Simulation summary

B2GP-PLYP-D3(BJ)//ωB97X-D3(BJ) gives gaseous C6H5Br (name: bromobenzene) a VIE of 9.03 eV and an adiabatic IP of 8.87 eV.
r2SCAN+rVV10 predicts that monolayer penta-PdS2 (free-standing) containing O_S (remark: not checked against measurements) has a zero-charge formation energy from gaseous O2 and α-S of -0.24 eV.
r2SCAN+rVV10 gives the reaction Ni* + 2 Cl* + 2 NMe3(g) → Ni vacancy + NiCl2(NMe3)2(g) at a top Ni atom (originally bonded to 5 Cl) on NiCl2(10-14) surface (A = 1.44 nm² per surface cell) (remark: not checked against measurements) an overall reaction energy per removed atom of 0.71 eV.
rev-vdW-DF2 predicts that the reaction AlF* → Al* + F* on Mo(321) (remark: this method missed its lab check) has an activation energy (Ea) relative to the adsorbed reactant state of 0.42 eV and a transition-state energy relative to the gas-phase reactant of -2.64 eV.